Simulation summary

Within r2SCAN+D3(BJ), O3-CoO2 is found to have an electronic density of states near the Fermi level (within about 0.4 eV) of 0.660 states/eV per atom, a spin polarization around the Fermi energy of -85.66 % and a highest spin moment of any atom of 0.693 μB.
In3Cr2NiO6 (space group C2/m) was studied in vdW-DF-cx (remark: not the ground state), where its electronic density of states near the Fermi level (within about 0.4 eV) equals 0.456 states/eV per atom, its spin polarization around the Fermi energy equals 85.44 % and its highest spin moment of any atom equals 2.563 μB.
Within r²SCAN, AlPt (space group Pmma) is found to have an electronic density of states near the Fermi level (within about 0.4 eV) of 0.297 states/eV per atom and an ω_max(Γ) of the simulation cell of 302.4 1/cm.
Within HSE, Ti3Nb2Pd (space group P4/mmm) is found to have an electronic density of states near the Fermi level (within about 0.4 eV) of 1.030 states/eV per atom.
NbRu (space group Cmmm) was studied in TM, where its electronic density of states near the Fermi level (within about 0.4 eV) equals 0.964 states/eV per atom.
Within DFT-LDA, Sr3FeCu2O6 (space group C2/m) is found to have an electronic density of states near the Fermi level (within about 0.4 eV) of 0.232 states/eV per atom, a spin polarization around the Fermi energy of -42.26 % and a highest spin moment of any atom of 2.564 μB.
Fe2CoNiPd4P4 (space group I-42m) ([100], [001] shear strain component = +2.25%) was studied in GGA-PBEsol, where its electronic density of states near the Fermi level (within about 0.4 eV) equals 0.398 states/eV per atom, its strain energy Es equals 0.982 meV/atom and its shear stress τ equals 1.162 GPa.
TiSe (space group Pnma) was studied in DFT-LDA, where its electronic density of states near the Fermi level (within about 0.4 eV) equals 0.655 states/eV per atom.
Within r²SCAN, HfMoGe (space group Pnma) ((010)-plane biaxial strain: +1%, cell clamped out of plane) is found to have an electronic density of states near the Fermi level (within about 0.4 eV) of 0.429 states/eV per atom, a strain energy Es of 4.518 meV/atom and a mean in-plane normal stress in the tension-positive convention of 4.123 GPa.
Within rev-vdW-DF2, Nb3Ir (space group Pm-3n) is found to have an electronic density of states near the Fermi level (within about 0.4 eV) of 0.796 states/eV per atom.
Within r²SCAN, In4AuSbAs4 (space group Imm2) is found to have an electronic density of states near the Fermi level (within about 0.4 eV) of 0.359 states/eV per atom and an ω_max(Γ) of the simulation cell of 216.7 1/cm.
Within GGA-PBEsol, Sc2ZrPdPt2 (space group C2/c) ((001) in-plane biaxial strain of +1%) is found to have an electronic density of states near the Fermi level (within about 0.4 eV) of 0.524 states/eV per atom, a strain energy Es of 2.780 meV/atom and a mean in-plane normal stress in the tension-positive convention of 2.436 GPa.
NiPdAu2Sn8 (space group I4/mmm) was studied in MS-B86bl, where its electronic density of states near the Fermi level (within about 0.4 eV) equals 0.427 states/eV per atom and its PdAuSn4–NiAuSn4 mixing energy (P4/mmm endmembers as reference) equals -0.512 meV/atom.
Within LAK, HfZrCo2Zn (space group C2) is found to have an electronic density of states near the Fermi level (within about 0.4 eV) of 0.800 states/eV per atom.
Within HSE, NiAs-type PtBi is found to have an electronic density of states near the Fermi level (within about 0.4 eV) of 0.420 states/eV per atom.
YZr4O9 (space group P1) (at 5 GPa) was studied in vdW-DF-C09, where its electronic density of states near the Fermi level (within about 0.4 eV) equals 0.293 states/eV per atom.
InGeSb (space group P213) (on the lattice of AuGeSb) was studied in TPSS, where its electronic density of states near the Fermi level (within about 0.4 eV) equals 0.540 states/eV per atom.
Within HISS, CuPtCd4 (space group P4/mmm) is found to have an electronic density of states near the Fermi level (within about 0.4 eV) of 0.340 states/eV per atom.
Within DFT-LDA, ZrVGe (space group I4/mmm) is found to have an electronic density of states near the Fermi level (within about 0.4 eV) of 0.659 states/eV per atom.
V2MoMn (space group P4/mmm) was studied in HSE, where its electronic density of states near the Fermi level (within about 0.4 eV) equals 0.513 states/eV per atom and its ω_max(Γ) of the simulation cell equals 363.6 1/cm.
Within HSE, TiTaCN (space group P31m) is found to have an electronic density of states near the Fermi level (within about 0.4 eV) of 0.276 states/eV per atom.
WMoPt4 (space group P4/mmm) was studied in r2SCAN-L, where its electronic density of states near the Fermi level (within about 0.4 eV) equals 0.727 states/eV per atom.
Within r²SCAN, Sn4Ge7C (space group P3m1) is found to have an electronic density of states near the Fermi level (within about 0.4 eV) of 0.192 states/eV per atom.
Fe2ZnGaAl2 (space group Amm2) was studied in EV93, where its electronic density of states near the Fermi level (within about 0.4 eV) equals 0.742 states/eV per atom.